Calculations on O interstitial near the amorphous HfO2/amorphous In2O3 interface (2.4 Å from interface 1 inside amorphous HfO2, coordinated by 1 Hf + 2 O in the +2 charge state and by 2 Hf + 2 In in the -2 state) with TASK (remark: one site in one model; shallow levels aren't counted; the defect moves or rebonds away from this site) yield a stable defect charge at EF − EV = 0, with EV that of a-In2O3 of 1 e and a q at EF = E_CBM of amorphous In2O3 of -2 e.